KGeTaO5 [P21/c] was studied in HSE06, where its computed band gap equals 5.58 eV.
Within r2SCAN, Ti4Co7Si4 [P-4m2] is found to have a density of 6.55 g/cm³, an energy above competing phases of 29 meV/atom, a cohesive energy of 5.37 eV/atom and a states at Fermi level of 0.31 per eV per atom.
monoclinic Fe2Pt [P2/m] was studied in r2SCAN, where its density equals 12.66 g/cm³, its energy above competing phases equals 53 meV/atom, its cohesive energy equals 5.19 eV/atom and its states at Fermi level equals 0.59 per eV per atom.
rhombohedral HfTi2VO6 [R3] was studied in r2SCAN, where its density equals 6.36 g/cm³, its energy above competing phases equals 76 meV/atom, its cohesive energy equals 6.86 eV/atom and its states at Fermi level equals 0.08 per eV per atom.